Simulation summary

## m-ZrO₂, O vacancy defect paired with a La-for-Zr substitution, charge +2, spin 1/2, on the O site with 3 Zr at a mean 2.09 Å, about C1 symmetry, nucleus: Zr with 7 O at 2.04 to 2.62 Å, 2.62 Å from the atom with the most spin
PBEsol on HSE06 geometries results
remark: the isotropic part lacks core polarization
⁹¹Zr anisotropic hyperfine coupling constant b (A∥ = a + 2b): -0.27 MHz

## ordered Hf₀.₅Zr₀.₅O₂ (Pc), Ti-for-Hf substitution paired with an Al-for-Hf substitution, polar orthorhombic phase, Hf and Zr in alternate (001) planes, charge -2, spin 1/2, about C1 symmetry, nucleus: Zr with 7 O at 2.05 to 2.24 Å, 3.39 Å from the atom with the most spin
hybrid DFT (HSE06) results
remark: hardly checked against measurements for such a metal; the isotropic part lacks core polarization
⁹¹Zr anisotropic hyperfine coupling constant b (A∥ = a + 2b): 0.33 MHz